Computed values

Rb3TlBr4 (space group I4/mmm, No. 139) | r2SCAN+rVV10 | splitting of the top two valence bands: 1.09 eV
CrPd5S (space group P4/mmm) | DFT-r2SCAN | mean atomic volume: 15 Å³ per atom
SrNiRhAl5 (space group Imm2, No. 44) | DFT-r2SCAN | mean Sr Bader volume: 18.9 Å^3 | mean Ni Bader volume: 30.1 Å^3 | mean Rh Bader volume: 36.1 Å^3 | mean Al Bader volume: 11.9 Å^3
Ba2NpMoO6 (space group C2/m) | r2SCAN+U | effective mass of electrons: 4.30 m_e
Ba3CuPtO6 (space group C2/c) | DFT-r2SCAN | elastic constant C11: 146 GPa | elastic constant C12: 71.4 GPa | elastic constant C13: 79.6 GPa | elastic constant C22: 147 GPa | elastic constant C23: 63.8 GPa | elastic constant C33: 170 GPa
Y2FeCo3 (space group P63/mmc, No. 194) | DFT-r2SCAN | unscreened Drude plasma energy: 3.11 eV | minimum principal-axis bare plasma energy ħω_p,min: 2.94 eV | lowest plasmon energy: 14.75 eV | localized surface plasmon resonance quality factor −ε1/ε2 at 633 nm: 0.17 | total solar absorptance of an opaque surface: 40 % | fraction of daylight transmitted by a 10-nm-thick film: 23 %
Mg2PuIrO8 (space group Cmmm, No. 65) | DFT-r2SCAN | magnetization M: 0.0 Bohr magnetons per atom
LiMnHP2O7 (space group P-1, No. 2) | r2SCAN+U | energy above the convex hull: 26 meV atom⁻¹ | density ρ: 3.07 g/cm3
AgIn2Al (space group R3m, No. 160) | DFT-r2SCAN | computed bandgap energy: 0.0 eV
CsSnSb (space group P63mc, No. 186) | r2SCAN+rVV10 | E_form: -0.5 eV per atom
Ag7AsS6 (space group P213) | DFT-r2SCAN | K0: 49 GPa
Cu2AgZn (space group Pmmn, No. 59) | DFT-r2SCAN | E_form: 0.0 eV per atom